Q: What does r²SCAN give for ordered GaAs₀.₄Sb₀.₆ (space group #160) (+1.5% isotropic strain within the (0001) plane)?
A: The unit-cell edge length a is 4.275 Å, the cell length c is 51.25 Å, the crystal density is 5.305 g/cm^3, the nearest-neighbor distance averaged over all atoms is 2.551 Å, the smallest first-neighbour distance of antimony is 2.630 Å and the longest Sb–X distance (X = first-shell neighbor) is 2.659 Å.

Task: estimate the SevenNet-0 (machine-learned potential) result for ScNbO₄ (space group #15).
Answer: G_Hill 51.97 GPa, Young's modulus (Voigt–Reuss–Hill average) 138.5 GPa, total energy with respect to the P4̄m2 structure -105.7 meV atom⁻¹, Poisson's ratio (Hill) 0.332, polycrystalline longitudinal elastic wave velocity vl 6.507 km/s and S-wave velocity of the polycrystalline material 3.263 km/s

Task: estimate the HSE result for BaFeO2H (space group P4/mmm) (spins up-up-down).
Answer: total magnetic moment per atom 0.33 μ_B/atom

Q: What does PET-MAD-S 1.6 (machine-learned potential) give for La2Rh2PdSn3 (space group Amm2) (remark: without LO-TO splitting)?
A: The highest phonon wavenumber at q = 0 (without LO–TO splitting) is 210 cm-1.

Task: estimate the HSE result for AgAu₂Pb (space group #36) (-2.25% isotropic strain within the (100) plane).
Answer: density of electronic states g(E) within roughly 0.2 eV on either side of the Fermi level 0.277 states/eV per atom, elastic strain energy 2.006 meV atom⁻¹ and half-trace of the in-plane stress tensor (compression negative) -1.088 GPa

Task: estimate the B1WC result for AlIn₅As₆ (space group #157) (fixed AlIn₅Sb₆ cell) (remark: doubtful: the run may have ended in a false, metastable or unconverged electronic or spin state).
Answer: calculated lowest direct bandgap 0.353 eV

Task: estimate the PBEsol+SOC result for CeLuK₂F₈ (space group #123).
Answer: maximum local spin moment 0.911 μ_B and largest single-atom μ_orb (magnitude) 1.013 μ_B

Task: estimate the SevenNet-l3i5 (machine-learned potential) result for LaPdZn (space group #62) (uniaxial [001] strain of +2%) (remark: doubtful: it relaxed to a cell whose proportions differ from the given one's by over 8%).
Answer: elastic strain energy 0.766 meV atom⁻¹ and axial stress under uniaxial loading (tensile positive) 0.567 GPa

Task: estimate the GGA-PBEsol result for HfTa₂Ge₂ (space group #127) (uniaxial [110] strain of -2%).
Answer: density of electronic states g(E) within roughly 0.2 eV on either side of the Fermi level 0.259 states/eV per atom, elastic strain energy 5.385 meV atom⁻¹ and axial stress under uniaxial loading (tensile positive) -5.241 GPa

Q: What does PET-OMat-S (machine-learned potential) give for CoNiC₂ (space group #6) (remark: without LO-TO splitting)?
A: The highest phonon wavenumber at q = 0 (without LO–TO splitting) is 1145 cm-1.

Task: estimate the HSE result for Sc₃Ni₄Zn₂ (space group #12).
Answer: density of electronic states g(E) within roughly 0.2 eV on either side of the Fermi level 0.375 states/eV per atom

Q: What does r²SCAN+D3(BJ) give for BaAs₂H₈ (space group #12)?
A: The volume is 15.0 Å^3/atom.

Q: What does GGA-PBEsol give for Sr₃ZnO₄ (space group #221)?
A: The softest optical mode frequency at q = 0 (negative if unstable) is -257.6 cm-1.

Q: What does HSE give for AlNiO₃ (space group #161) (fixed TiNiO₃ cell)?
A: The total magnetic moment per atom is 0.20 μ_B/atom.

Task: estimate the HSE12 result for Pt₂Ga₂Sn (space group #164) (remark: without LO-TO splitting).
Answer: highest phonon wavenumber at q = 0 (without LO–TO splitting) 224 cm-1

Task: estimate the TPSS result for Ga7AlAs2Sb6 (space group Pm) (+1.6% biaxial strain in the (001) plane).
Answer: calculated VBM–CBM gap 0.00 eV

Q: What does PET-OMat-S (machine-learned potential) give for Co₂WSi₂ (space group #139)?
A: The bulk modulus B0 is 219 GPa.

Task: estimate the revTPSS result for RhC₆N₆H₃ (space group #162) (remark: doubtful).
Answer: electron effective mass m* 2.18 m0

Q: What does HSE give for Hf3TiCu2 (space group Amm2)?
A: The density of electronic states g(E) within roughly 0.2 eV on either side of the Fermi level is 0.384 states/eV per atom.

Q: What does HSE give for Zr6CrAs2 (space group P-62m)?
A: The density of electronic states g(E) within roughly 0.2 eV on either side of the Fermi level is 0.535 states/eV per atom.

Task: estimate the MS-PBEl result for V4N (space group Pm-3m).
Answer: density of electronic states g(E) within roughly 0.2 eV on either side of the Fermi level 1.161 states/eV per atom

Task: estimate the r²SCAN result for Cr₄MgGa (space group #129) (fixed Cr₄AlGa cell) (remark: doubtful).
Answer: total magnetic moment per atom 0.03 μ_B/atom

Task: estimate the DFT-LDA result for Li5PTe (space group P4/mmm).
Answer: electron effective mass m* 0.44 m0

Q: What does M06-HF give for CSe₂ (space group #64)?
A: The calculated VBM–CBM gap is 7.62 eV.

Q: What does GGA-PBEsol give for A15 V₃Ge (space group #223) (applied [110]–[001] shear of +5.4%)?
A: The density of electronic states g(E) within roughly 0.2 eV on either side of the Fermi level is 1.392 states/eV per atom, the elastic strain energy is 5.065 meV atom⁻¹ and the τ is 3.106 GPa.

Q: What does DFT-LDA give for In3B2As4Sb (space group Cm)?
A: The calculated VBM–CBM gap is 0.00 eV.

Task: estimate the r²SCAN result for CdZn₂O₃ (space group #156) (+1.5% isotropic strain within the (101̄0) plane).
Answer: elastic strain energy 3.004 meV atom⁻¹ and half-trace of the in-plane stress tensor (compression negative) 2.501 GPa

Q: What does r²SCAN give for A15 Cr₃Ir (+3% (001) biaxial strain, out-of-plane dimension fixed)?
A: The smallest first-neighbour distance of iridium is 2.610 Å and the longest Ir–X distance (X = first-shell neighbor) is 2.636 Å.

Task: estimate the vdW-DF3-opt2 result for Ta₂Mo₃C₂N₃ (space group #156).
Answer: density of electronic states g(E) within roughly 0.2 eV on either side of the Fermi level 0.208 states/eV per atom

Task: estimate the HSE result for Be₈CoIrAl₂ (space group #115) (remark: doubtful: the k-points may have missed a band edge, or a crossing of bands).
Answer: calculated lowest direct bandgap 1.005 eV

Q: What does HSE give for FrKNaBi (space group #164)?
A: The calculated lowest direct bandgap is 0.267 eV, the G_Hill is 6.30 GPa, the Young's modulus (Voigt–Reuss–Hill average) is 15.37 GPa, the elastic constant C11 is 24.35 GPa, the elastic constant C12 is 7.38 GPa and the elastic constant C13 is 5.95 GPa.

Task: estimate the PET-OMAD-S (machine-learned potential) result for HfV₃In₂C₂ (space group #156).
Answer: G_Hill 85.14 GPa, Young's modulus (Voigt–Reuss–Hill average) 212.0 GPa, elastic constant C11 243.9 GPa, elastic constant C12 71.08 GPa, elastic constant C13 93.23 GPa and elastic constant C33 244.9 GPa